{"formula": "clean strained Si(001)-(2×1), ε∥ = +1.5%", "case": "reaction As (adatom) + Si (top layer) → As (top layer) + Si (adatom) (an adatom's exchange into the top layer), 2.44 nm² surface cell", "xc": "r2SCAN+rVV10", "remark": "not checked against measurements; a bare dimer is flat rather than buckled in some state; on this stretched face a flat dimer may be lower", "reaction energy (negative = exothermic) [eV]": -0.35}
{"formula": "ScAl7N8", "sg": "Cm", "case": "Fe on Al's site, an ordered alloy, on the 2a site with 4 N neighbours at a mean 1.91 Å, with the pure elements as reservoirs", "xc": "HSE06", "remark": "a hybrid suits this metal reservoir poorly; not checked against measurements", "charge-state -2 formation energy (EF at the VB maximum) [eV]": 11.29}
{"formula": "O migration toward the Si-terminated (110) face of Mo3Si from below", "case": "1.5 O atoms/nm², from the most stable subsurface site within 2.15 Å of the surface to the most stable surface site", "xc": "r2SCAN+rVV10 on rescaled rev-vdW-DF2 geometries", "remark": "not checked against measurements", "overall energy barrier without zero-point correction [eV]": 0.06}
{"formula": "first TS of Si-N bond scission by the H2F3⁻ ion in aqueous solution (SiF3-N(SiH3)2 cluster model of silicon nitride)", "case": "3 further explicit waters, etchant at 1 mol/L, associative path; at this point: Si-F forms", "xc": "B3LYP-D4/C-PCM", "internuclear distance of the scissile Si–N bond to the leaving group [Å]": 1.684, "imaginary frequency magnitude [1/cm]": 86, "r(Si–F, forming) [Å]": 2.440, "angle between the forming bond and the leaving-group bond [°]": 82}
{"formula": "cubic cobalt disilicide", "sg": "Fm-3m", "case": "fluorite structure, [100] tension at a constant hydrostatic pressure of 8 GPa, other stress components relaxed, stress and strain relative to the hydrostatic state", "xc": "r²SCAN", "remark": "run without spin, though a magnetic state lies lower at the highest stress; past the first instability in r2SCAN", "bond length d of the most stretched Si–Si pair at a tensile strain of 45% [Å]": 3.804, "bond length d of the most stretched Si–Si pair at a tensile strain of 47.5% [Å]": 3.870, "bond length d of the most stretched Si–Si pair at a tensile strain of 50% [Å]": 3.936, "bond length d of the most stretched Si–Si pair at a tensile strain of 52.5% [Å]": 4.001, "bond length d of the most stretched Si–Si pair at a tensile strain of 55% [Å]": 4.067, "bond length d of the most stretched Si–Si pair at a tensile strain of 57.5% [Å]": 4.132}
{"formula": "amorphous phase of In-Ga-Zn-O with 3:1:2 cation stoichiometry", "case": "O atom (bonded to 3 In and 1 Zn at 1.95 to 2.36 Å), quenched sample no. 4, free of defects", "xc": "r2SCAN with semicore states", "remark": "such values missed their lab check; a learned potential made the glass", "¹⁷O C_Q [MHz]": 3.30}
{"formula": "dissociative attachment process e + SiHClI → H⁻ + SiClI in the gas phase", "xc": "B2GP-PLYP-D3(BJ)//ωB97X-D3(BJ)", "remark": "not checked against measurements", "thermochemical threshold Eth(0 K) [eV]": 1.53}
{"formula": "gas-phase SiH4 activation by Co(CH2CHCH2)(CO)2 through oxidative addition to yield CoH(CH2CHCH2)(SiH3)(CO)2", "xc": "PBE0-D3(BJ)//ωB97X-D3(BJ)", "remark": "the same calculation in ωB97M-V missed its lab check on transition metals' reaction enthalpies; the bond is only partly broken in the product", "enthalpy of reaction at 298 K [kJ mol⁻¹]": -31.1}
{"formula": "reaction of H3PO4 with MoO2(OH)–OMoO2OH (model compound for MoO3) that cleaves the Mo–O linkage in aqueous solution", "case": "3 extra explicit H2O, [etchant] = 1 M, incoming ligand coordinates to the metal first", "xc": "ωB97M-V/C-PCM//B3LYP-D4", "remark": "this method missed its lab check; the change with temperature is unreliable; the metal has fewer neighbors than in many solids, so may react far more easily than its film; the metal may hold too few waters; ωB97M-V's barriers on metals are below measured ones; forms with a further bridge, which can be much lower, were left out", "log₁₀(k_TST/s⁻¹) per bond (80 °C, [etchant] = 1 M)": 6.8, "log₁₀(k_TST/s⁻¹) per bond (160 °C, [etchant] = 1 M)": 5.5}
{"formula": "the reaction SiF2CH3* → CH3* + SiF2* on Ru(0001)", "xc": "harmonic transition-state theory on optB88-vdW//rev-vdW-DF2", "remark": "the same calculation in rev-vdW-DF2 missed its lab check on barriers", "log10 of the forward rate coefficient in s⁻¹ at 200 °C": 8.6, "log10 of the forward rate coefficient in s⁻¹ at 300 °C": 9.3, "log10 of the forward rate coefficient in s⁻¹ at 400 °C": 9.7, "log10 of the reverse rate constant in s⁻¹ at 300 °C, per site at unit coverages": 7.2}
{"formula": "isolated Sr⁰–Tc⁰ atom pair", "case": "for the lowest-energy unrestricted determinant found", "xc": "scalar-relativistic r2SCAN", "expectation value of the S² operator with the atoms 1.3 Å apart": 0.75, "expectation value of the S² operator with the atoms 1.4 Å apart": 0.75, "expectation value of the S² operator with the atoms 1.5 Å apart": 0.75, "expectation value of the S² operator with the atoms 1.6 Å apart": 0.75, "expectation value of the S² operator with the atoms 1.8 Å apart": 0.76, "expectation value of the S² operator with the atoms 2 Å apart": 3.86}
{"formula": "non-crystalline HfO2 with 6.7 surface OH groups per square nanometer", "case": "reaction O-H* + Hf(NEtMe)4 → O-Hf(NEtMe)3* + HNEtMe (Hf(NEtMe)4 = tetrakis(ethylmethylamido)hafnium) at a full inhibitor layer of aniline (bound by aniline + OH* → C6H6N* + H2O; 4.2 per nm²), less one molecule per cell,, 1.19 nm² supercell", "xc": "optB88-vdW//r2SCAN+rVV10", "remark": "not checked against measurements; a surface atom is drawn up, over an unknown barrier; an unconfirmed saddle; crowded by its periodic images; one patch of a glass that a learned potential made", "surface reaction barrier starting from the adsorbed state [eV]": 0.96}
{"formula": "reaction SiBr(g) → Si(g) + Br(g)", "xc": "B2GP-PLYP-D3(BJ)//ωB97X-D3(BJ)", "remark": "not checked against measurements", "0 K bond dissociation energy [eV]": 3.71}
{"formula": "clean monoclinic ZrO2(-111) slab", "case": "surface O atom (bonded to 2 Zr, and to Cl of the adsorbate; 0.1 Å above the adsorbate-free surface's top heavy atom) beside reacted Cl2 (split into Cl (on O) and Cl (on Zr)), θ = 0.75 nm⁻²", "xc": "r2SCAN+rVV10", "remark": "other products may be lower", "r(O-Zr) [Å]": 2.24, "bond length between surface O and adsorbate Cl [Å]": 1.68}
{"formula": "monoclinic CuAl", "sg": "C2/m", "case": "Vac_{Cu} center, β = 125°", "xc": "r²SCAN", "remark": "not checked against measurements", "saddle-point volume minus initial-state volume for a jump along b [Å³]": 2.6, "Vineyard prefactor for migration along b [THz]": 22, "modulus of the imaginary phonon frequency at the saddle-point configuration, jump along [010] [THz]": 3.3}
{"formula": "pristine Al(111)", "case": "surface Al atom (bonded to 6 Al, and to F of the adsorbate; 0.4 Å above the adsorbate-free surface's top heavy atom) beside adsorbed atomic F, θ = 0.91 nm⁻²", "xc": "r2SCAN on r2SCAN+rVV10 geometries", "ground-state Bader charge of Al [e]": 1.02, "Bader charge on Al in the core-hole state, including the charge of the hole [e]": -0.14}
{"formula": "gas-phase dissociation Rh(hfac)(CO) → Rh(hfac) + CO", "case": "hfac: hexafluoroacetylacetonato", "xc": "r2SCAN-D4//ωB97X-D3(BJ)", "remark": "not checked against measurements; a ground state's spin is unsure", "0 K bond dissociation energy [eV]": 2.56}
{"formula": "polar Pca2₁ ZrO2 containing Cd on 6.25% of cation sites together with compensating O-site vacancies on 3.12% of O sites", "case": "unstressed, disorder represented by a single Zr30Cd2O62 quasirandom cell", "xc": "HSE06", "remark": "not checked against measurements", "direction-averaged optical permittivity": 4.61}
{"formula": "gas-phase reaction WOBr3 → WBr3 + O", "xc": "ωB97M-V//PBE0-D3(BJ)", "remark": "not checked against measurements", "reaction enthalpy at 298 K [kJ mol⁻¹]": 656.5}
{"formula": "Mn_5/Gr", "case": "most stable structure located, not reacted with the substrate", "xc": "GGA-PBEsol", "remark": "the same calculation in r2SCAN+rVV10 missed its lab check; a cluster changed between flat and heaped in this method; the flat form may be barely stable, or a saddle", "Eb/n relative to isolated adatoms (positive = attractive) [eV]": 1.59, "E_(N−1) + E1 − EN (adsorbed clusters and isolated adatom) [eV]": 2.26, "energy released per atom on forming the adsorbed cluster from free gas-phase atoms (positive if exothermic) [eV]": 2.07, "splitting energy into 3-atom + 2-atom adsorbed clusters [eV]": 2.92}
{"formula": "bare Ir(111)", "case": "reaction OMe* + H* → MeOH (ligand's removal by adsorbed hydrogen; following MeOH → OMe* + H*), 1.02 nm² cell", "xc": "rev-vdW-DF2//r2SCAN+rVV10", "remark": "not checked against measurements", "barrier height with respect to the start of the path [eV]": 0.43, "reverse barrier from the adsorbed products [eV]": 0.73, "max(Ej − Ei) over all states i and later states j of the reaction path, including the desorbed state [eV]": 0.65}
{"formula": "amorphous-phase InGaZnO4", "case": "Ga atom (bonded to 4 O at 1.81 to 1.93 Å), quenched sample no. 3, free of defects", "xc": "HSE06 on r2SCAN geometries", "remark": "such values missed their lab check; a learned potential made the glass", "C_Q (e²qQ/h) of ⁷¹Ga [MHz]": 31.0}
{"formula": "EtOH adsorbed on hydroxylated bixbyite In2O3(111), with 3.4 bridging OH per nm²", "case": "intact molecule, surface coverage 0.56 nm^-2", "xc": "r2SCAN+rVV10", "total Bader charge summed over the adsorbate atoms, net of nuclear charge [e]": 0.00, "vacuum level shift ΔE_vac due to adsorption [eV]": -0.16}
{"formula": "wurtzite AlN with Ca on 4.17% of the cation sites and O on 4.17% of the anion sites", "case": "unstressed, disorder represented by a single Al46Ca2N46O2 quasirandom cell", "xc": "r2SCAN+rVV10", "effective coordination of O atoms": 3.4, "average bond length lav of O [Å]": 1.897}